Computed values

BaNa4As2 (#166) by SevenNet-l3i5 (machine-learned potential) => bulk modulus 26 GPa
LaNiO6Br (P312) by CHGNet 0.3.0 (machine-learned potential) (remark: not the ground state) => bulk modulus 129 GPa
L12 Ir3Ta (#221) by PBEsol => bulk modulus 356 GPa
Al3Cu3Ru (#160) by PET-MAD-S 1.6 (machine-learned potential) => bulk modulus 123 GPa
Co4Fe4SiGe3 (#2) by PET-OMat-S (machine-learned potential) => bulk modulus 157 GPa
Fr3HF2 (P-3m1) by PBEsol => bulk modulus 18 GPa
Al2Si2O7 (#14) by MACE-MPA-0 (machine-learned potential) => bulk modulus 135 GPa
LuMn2Sn2 (I4/mmm) by PET-OMat-S (machine-learned potential) (remark: not the ground state) => bulk modulus 62 GPa
Al4IrCo2 (#166), in the unit cell of Co2NiAl4 by PBEsol => bulk modulus 205 GPa
Cu2LuMg (#123) by PBEsol => bulk modulus 76 GPa
Ni4Pt5Rh (#123) by MACE-MPA-0 (machine-learned potential) => bulk modulus 227 GPa
RhAsS (#31) by PBEsol => bulk modulus 159 GPa
AlCo2Nb (#123) by r2SCAN => bulk modulus 210 GPa
LaCr2SiGeC (P4mm) by r2SCAN => bulk modulus 132 GPa
SnGa6Ag (#123) by PET-MAD-S 1.6 (machine-learned potential) => bulk modulus 56 GPa
TaTcIrAl (P-43m) by PET-MAD-S 1.6 (machine-learned potential) => bulk modulus 215 GPa